According to PBEsol, Hf4RuAl (I422) has a ΔH$_{f}$ of -0.3 eV/atom.
According to HSE06, Al4 Cu1 Ga2 La1 (P4/mmm, tetragonal) has a ΔH$_{f}$ of -0.4 eV/atom.
According to PBEsol, Ba3Ta2O8 (R-3m) has a polycrystalline shear modulus in the Voigt-Reuss-Hill approximation of 25.50 GPa, an E$_{VRH}$ of 68.73 GPa, a C$_{11}$ of 96.54 GPa, a C$_{12}$ of 43.59 GPa and a C$_{13}$ of 64.29 GPa.
According to MACE-MPA-0 (machine-learned potential), Pt1 W1 (Amm2, orthorhombic) has an average volume per atom of 16 A^3/atom.
According to r²SCAN, CaZrN2 (R-3m) (-0.5% biaxial strain in the (0001) plane) has a theoretical E$_{g}$ of 0.8 eV.
According to PBEsol, Ba2 H2 S1 (P$\bar{3}$m1, trigonal) has a C$_{13}$ of 25.71 GPa, a C$_{33}$ of 62.60 GPa, a C$_{44}$ of 21.56 GPa, a polycrystalline Poisson's ratio ν (Hill average) of 0.272, a polycrystalline longitudinal sound velocity of 3.923 km/s and a polycrystalline shear wave velocity of 2.196 km/s.
At the r2SCAN+D3(BJ) level, ordered Zr$_{0.5}$Ti$_{0.5}$Se$_{2.5}$S$_{0.5}$ (Pm, monoclinic) shows an average volume per atom of 22 A^3/atom.
At the PBEsol level, ordered ZnS$_{0.5}$Se$_{0.5}$ (P$\bar{4}$m2, tetragonal) shows a static ε$_{r}$ of 10.
According to HSE06+D3(BJ), Ga1 In1 O3 (Cmc2$_{1}$, orthorhombic) (uniaxially strained by -1.5% along [100]) has a lowest optical phonon frequency at Γ (imaginary shown as negative) of 70.57 cm-1.
At the LDA level, Mg1 Pb4 S3 Se2 (I4mm, tetragonal) shows a hole eff. mass (directional harmonic avg.) of 0.164 mₑ.
According to r²SCAN, Sc2 Se1 Te2 (R$\bar{3}$m, rhombohedral) (under +0.75% shear between [1$\bar{1}$00] and [11$\bar{2}$0]) has a theoretical direct band gap of 1.255 eV.
According to PBEsol, YCo (Cmcm) (on the lattice of YGe) (remark: without LO-TO splitting) has a highest Γ-point phonon frequency of 311 cm-1.
At the vdW-DF-cx level, Mo1 Ni1 Ru2 (P$\bar{6}$m2, hexagonal) (at p = 1.5 GPa) shows an electronic DOS in a window of about ±0.2 eV centered on the Fermi energy of 1.325 states/eV per atom and a mean Fermi velocity ⟨v$_{F}$⟩ of 3.081 10⁵ m/s.
According to PET-OMat-S (machine-learned potential), Bi1 Rb2 Te4 Y1 (P2/m, monoclinic) has a polycrystalline shear modulus in the Voigt-Reuss-Hill approximation of 15.31 GPa, an E$_{VRH}$ of 38.28 GPa, a polycrystalline Poisson's ratio ν (Hill average) of 0.250, a polycrystalline longitudinal sound velocity of 2.972 km/s, a polycrystalline shear wave velocity of 1.716 km/s and an elastic Debye temperature θ$_{D}$ of 167.1 K.
According to sX-LDA, Ag2 Ge1 Hg1 S2 Te2 (C2, monoclinic) has a hole eff. mass (directional harmonic avg.) of 0.293 mₑ.
At the PBEsol+DMFT level, Al2 Cr1 N3 Y6 (C2/m, monoclinic) (remark: not the ground state) shows a highest long-lived on-site d-electron moment in the paramagnetic (PM) phase of 4.609 Bohr magnetons and a maximum equal-time d-shell moment of 4.660 Bohr magnetons.